compound & space group & case & theory & result & measured \\
\hline
monoclinic ZnSnO3 & No. 12 & -1% uniaxial deformation along [010] & rigid-ion Morse (force field) & average volume per atom 12.1 Å³/atom & - \\
tetragonal KCuTiN2 & No. 115 & (001)-plane biaxial strain: +0.5% & PBE0 & calculated E_gap 2.72 eV & - \\
fcc Co & - & - & LDA & magnetization M 1.51 μB per atom & saturation moment per atom 1.74 μB (fcc, saturation magnetization) \\
rhombohedral TiHfCN & No. 160 & - & PBEsol & average volume per atom 10.7 Å³/atom & - \\